Simulation summary

Neutral antisite Ge on the Ti sublattice (10-fold site) in Ge7Ti4Zn (space group I-4m2) (48-atom supercell) was studied in GGA-PBEsol, where its DOS within ~0.4 eV of E_F equals 0.404 states/eV per atom.

Within HSE06 hybrid DFT, the (110) trichromium dicarbide surface (space group Cmcm) (slab thickness = 8.0 Å) is found to have a calculated band gap of 0.00 eV. As measured, bulk Cr3C2 (Pnma) has a band gap of 0 eV (metallic, no gap).

Within HSE06 hybrid DFT, Ir substituting for Sr (4-fold site) in SrHfO3 (space group Cmcm) (1 in 8) is found to have a calculated width of the largest electronic gap close to E_F of 2.763 eV, a calculated HOMO-LUMO energy gap ΔE_HL of 2.763 eV and a net spin magnetization integrated over the cell of 3 Bohr magnetons. In the lab, undoped SrHfO3 (cubic perovskite, Pm-3m) shows a band gap of 6.1 eV.

S4Sc5Si (space group I4/m) was studied in r2SCAN meta-GGA, where its DOS within ~0.2 eV of E_F equals 0.424 states/eV per atom.

Within rVV10, a two-dimensional structure of S4Se2TaW2 (space group Cm) (2-layer stack) (remark: doubtful) is found to have an E_vac − E_F of 5.45 eV.

Within optPBE-vdW, a two-dimensional structure of Hf2Se5Te3Ti2 (space group Pm) (1-layer slab) (remark: doubtful: it includes the strain energy of another functional's geometry) is found to have an E_f of -0.98 eV atom⁻¹.

The (100) surface of GaAlNAs (space group Pmn21) (3.5 Å film) was studied in HSE06 hybrid DFT (remark: doubtful: it includes the strain energy of another functional's geometry), where its surface energy σ equals 0.55 J m⁻².

Within r2SCAN meta-GGA, O substituting for N (next to 2 Hf, 2 Ta and 2 Zr) in HfZr3Ta2N6 (space group Cm) (1 in 18) is found to have a cell parameter a of 12.30 Å, a b lattice parameter of 3.090 Å, a c-axis length of 7.699 Å, a mean dopant–neighbour distance over the 6 closest atoms of 2.297 Å and a ΔV_atom/V_atom of 0.140 %.

CuIn4Pd2 (space group R-3m) was studied in GGA-PBEsol, where its elastic stiffness coefficient c33 equals 129.2 GPa, its elastic stiffness coefficient c44 equals 34.84 GPa and its Poisson's ratio (Hill) equals 0.419.

Within GGA-PBEsol, Ti3MoGa2 (space group P4/mmm) is found to have a DOS within ~0.4 eV of E_F of 0.709 states/eV per atom.

A two-dimensional structure of Br6GeMn2 (space group C2/m) (1-layer slab) was studied in vdW-DF-C09, where its EA equals 4.46 eV.

Within r2SCAN meta-GGA, a two-dimensional structure of Nb2Se is found to have an E_vac − E_F of 4.01 eV.

Within HSE06 hybrid DFT, Cs2RuF2I4 (space group I4/mmm) is found to have a total magnetic moment per atom of 0.22 Bohr magnetons per atom.

Within GGA-PBEsol, the (100) surface of YSc2N3 (space group P21/m) (11.3 Å film) is found to have a valence band maximum below the vacuum level of 3.15 eV.

Within DFT-LDA, Mg3O8Zn5 (space group Pm) (remark: doubtful: it includes the strain energy of another functional's geometry) is found to have an E_f of -2.14 eV atom⁻¹.

A film with its surfaces parallel to the (111) planes of Mn3Sb (thickness of about 9 Å, with substitution of the outermost Mn by Ni) was studied in GGA-PBEsol, where its E_vac − E_F equals 4.55 eV.

the (001) ScSe2 surface (space group C2/m) (slab thickness = 20.9 Å) was studied in HSE06 hybrid DFT, where its EA equals 4.21 eV.

Within r2SCAN meta-GGA, the (10-10) rhenium(VI) oxide surface (space group P6/mmm) (slab thickness = 15.4 Å) is found to have an E_vac − E_F of 6.72 eV. Measurements on ReO3 (Pm-3m) find a work function of 6.75 eV (film, polycrystalline).

Cu replacing Si in 1T-silicon ditelluride (1 out of 9) was studied in rVV10, where its substitution energy equals -0.09 eV.

Within GGA-PBEsol, La2AgBi (space group P4/mmm) is found to have a DOS within ~0.4 eV of E_F of 0.879 states/eV per atom.

Within r2SCAN meta-GGA, a neutral Ca-on-Sn antisite in Ba4CaSn3O12 (space group Im-3m) (40-atom cell) is found to have a DOS within ~0.4 eV of E_F of 0.818 states/eV per atom.

A two-dimensional structure of Hf3Se4Te2 (space group C2/m) (2-layer stack) was studied in rVV10, where its valence band maximum below the vacuum level equals 5.05 eV.

Bi4BrCa4I3O8 (space group Cm) was studied in r2SCAN meta-GGA (remark: doubtful: it includes the strain energy of another functional's geometry), where its E_f equals -2.06 eV atom⁻¹.

Within GGA-PBEsol, Br2I2In2Sn (space group C2/m) is found to have a lowest zone-center optical phonon frequency (negative if imaginary) of 28.38 cm^-1.

A two-dimensional structure of BrHHfS (space group R3m) (1-layer slab) was studied in r2SCAN+D3(BJ) (remark: doubtful), where its EA equals 4.14 eV.

HfMoSi4 (space group P4/mmm) was studied in HSE06 hybrid DFT, where its DOS within ~0.4 eV of E_F equals 0.216 states/eV per atom.

Within DFT-LDA, Ga substituting for Sn in Ca3Al4Sn2 (space group P31m) (1 in 6) is found to have a DOS within ~0.4 eV of E_F of 0.344 states/eV per atom.

A neutral In vacancy defect (site 3 of 5) in Al2As8GaIn5 (space group Pm) (32-atom supercell) was studied in r2SCAN meta-GGA, where its mean outward NN displacement Δr around the defect equals -0.106 Å and its maximum displacement of a host atom from its unrelaxed position equals 0.332 Å.

A neutral Y vacancy defect (next to 3 Sc and 9 Y) in Sc2Y3 (space group R-3m) (35-atom cell, Y-rich growth conditions) was studied in r2SCAN+SOC (remark: doubtful: it includes the strain energy of another functional's geometry), where its defect formation energy equals 1.79 eV.

Ga5InSb6 (space group P-4m2) was studied in r2SCAN+SOC, where its calculated HOMO-LUMO energy gap ΔE_HL equals 0.037 eV.

CdPb3SSe3 (space group Imm2) was studied in HSE06 hybrid DFT, where its calculated band gap equals 1.34 eV.

the (001) Rh4Sr3Zn2 surface (space group C2/m) (slab thickness = 8.3 Å) was studied in r2SCAN meta-GGA, where its E_vac − E_F equals 2.84 eV.